formula & method & remark & base-10 logarithm of the forward reaction rate constant in s⁻¹ at 200 °C & base-10 logarithm of the forward reaction rate constant in s⁻¹ at 300 °C & base-10 logarithm of the forward reaction rate constant in s⁻¹ at 400 °C & log10(k$_{rev}$/s⁻¹) at 300 °C, per site at unit coverages \\
\hline
elementary step CHC(CH)O* + * → CHC(C)O* + H* on Ru(10$\bar{1}$5) & harmonic transition-state theory on rev-vdW-DF2 & this method missed its lab check on barriers & 10.1 & 10.6 & 11.0 & 7.0 \\